Computed values

4H-SiC (P63mc), Cl on C's site next to a vacancy of C | r2SCAN (remark: Cl_C–v_C(+5) may not be converged) | E_b (positive = bound) for Cl_C^{+3} + Va_C^{+2} ⇌ (Cl_C–Va_C)^{+5}: -1.88 eV
InGaZnO4 (P2/m, monoclinic), N-vacancy pair (N_O–Va_Zn), an ordered alloy | PBE0 (remark: N_O–v_Zn(+2) can rearrange into a lower defect; the host may rearrange around N_O–v_Zn(+2); N_O–v_Zn can rearrange into a lower defect; N_O(+4) may not be converged) | E_b (positive = bound) for N_O^{+4} + Va_Zn^{-2} ⇌ (N_O–Va_Zn)^{+2}: 4.59 eV
wurtzite AlN, Hf-Li pair (Hf_Al–Li_Al) | PBE0 | E_b (positive = bound) for Hf_Al^{+1} + Li_Al^{0} ⇌ (Hf_Al–Li_Al)^{+1}: 0.44 eV | E_b (positive = bound) for Hf_Al^{+1} + Li_Al^{-1} ⇌ (Hf_Al–Li_Al)^{0}: 0.84 eV | E_b (positive = bound) for Hf_Al^{+1} + Li_Al^{-2} ⇌ (Hf_Al–Li_Al)^{-1}: 1.37 eV
monoclinic HfO2 (P21/c), Si on Hf's site next to interstitial Cu | HSE06 (remark: some electrons of Si_Hf(-2) may be the host's own) | E_b (positive = bound) for n-type limit, E_F = E_c: 0.53 eV
diamond cubic Si (Fd-3m, cubic), Bi-N pair (Bi_Si–N_i) | HSE06 | E_b (positive = bound) for Bi_Si^{+1} + N_i^{+1} ⇌ (Bi_Si–N_i)^{+2}: 0.16 eV | E_b (positive = bound) for Bi_Si^{+1} + N_i^{0} ⇌ (Bi_Si–N_i)^{+1}: 0.50 eV | E_b (positive = bound) for Bi_Si^{+1} + N_i^{-1} ⇌ (Bi_Si–N_i)^{0}: 1.01 eV
ordered Hf0.5Zr0.5O2 (Pc, monoclinic), Mg-Si pair (Mg_Hf–Si_Hf), an ordered alloy | r2SCAN (remark: some electrons of Mg_Hf–Si_Hf(-4) may be the host's own; Mg_Hf–Si_Hf(-4) may not be converged; some electrons of Si_Hf(-2) may be the host's own) | E_b (positive = bound) for Mg_Hf^{-2} + Si_Hf^{-2} ⇌ (Mg_Hf–Si_Hf)^{-4}: -0.05 eV
quartz (SiO2) (P3221, trigonal), Ga-S pair (Ga_Si–S_O) | PBE0 | E_b (positive = bound) for Ga_Si^{+1} + S_O^{+1} ⇌ (Ga_Si–S_O)^{+2}: 4.01 eV | E_b (positive = bound) for Ga_Si^{0} + S_O^{+1} ⇌ (Ga_Si–S_O)^{+1}: 2.80 eV | E_b (positive = bound) for Ga_Si^{-1} + S_O^{+1} ⇌ (Ga_Si–S_O)^{0}: 2.03 eV | E_b (positive = bound) for Ga_Si^{-1} + S_O^{0} ⇌ (Ga_Si–S_O)^{-1}: 0.72 eV
monoclinic Ga2O3, Fe-S pair (Fe_Ga–S_O) | r2SCAN (remark: Fe_Ga–S_O(+5) may not be converged; the host may rearrange around Fe_Ga–S_O(+5); S_O(+4) may not be converged; the host may rearrange around S_O(+4)) | E_b (positive = bound) for Fe_Ga^{+1} + S_O^{+4} ⇌ (Fe_Ga–S_O)^{+5}: -0.71 eV
m-ZrO2, Nb-Y pair (Nb_Zr–Y_Zr) | HSE06 (remark: the host may rearrange around Y_Zr(+1)) | E_b (positive = bound) for Fermi level at the host's own trapped hole's level: 0.01 eV
wurtzite GaN (P63mc), As on N's site next to C on Ga's site | HSE06 (remark: As_N–C_Ga can rearrange into a lower defect) | E_b (positive = bound) for As_N^{+1} + C_Ga^{+2} ⇌ (As_N–C_Ga)^{+3}: 1.79 eV
bixbyite In2O3 (Ia-3), Mg on In's site next to interstitial F | HSE06 (remark: Mg_In–F_i can rearrange into a lower defect; F_i can rearrange into a lower defect) | E_b (positive = bound) for Mg_In^{-1} + F_i^{0} ⇌ (Mg_In–F_i)^{-1}: 0.40 eV | E_b (positive = bound) for Mg_In^{-1} + F_i^{-1} ⇌ (Mg_In–F_i)^{-2}: -0.30 eV
zinc blende GaSb (F-43m, cubic), Te-vacancy pair (Te_Sb–Va_Ga) | HSE06 | E_b (positive = bound) for p-type limit, E_F = E_v: 0.71 eV | E_b (positive = bound) for E_F = E_v + E_g/2: 1.05 eV | E_b (positive = bound) for n-type limit, E_F = E_c: 1.08 eV | E_b (positive = bound) for neutral defects: 1.47 eV
α-Al2O3 (R-3c, rhombohedral), C-Zr pair (C_Al–Zr_Al) | HSE06 | E_b (positive = bound) for C_Al^{+1} + Zr_Al^{+1} ⇌ (C_Al–Zr_Al)^{+2}: 0.66 eV
zincite (ZnO), Cl-Si pair (Cl_O–Si_Zn) | HSE06 | E_b (positive = bound) for p-type limit, E_F = E_v: -1.40 eV | E_b (positive = bound) for E_F = E_v + E_g/2: -1.40 eV | E_b (positive = bound) for n-type limit, E_F = E_c: -1.40 eV | E_b (positive = bound) for neutral defects: -1.40 eV
zinc blende GaAs (F-43m, cubic), B-Se pair (B_Ga–Se_As) | r2SCAN | E_b (positive = bound) for B_Ga^{0} + Se_As^{+1} ⇌ (B_Ga–Se_As)^{+1}: -0.22 eV
zinc blende InP, Be-Se pair (Be_In–Se_P) | HSE06 | E_b (positive = bound) for p-type limit, E_F = E_v: 0.43 eV | E_b (positive = bound) for E_F = E_v + E_g/2: 0.43 eV | E_b (positive = bound) for n-type limit, E_F = E_c: 0.43 eV | E_b (positive = bound) for neutral defects: 1.78 eV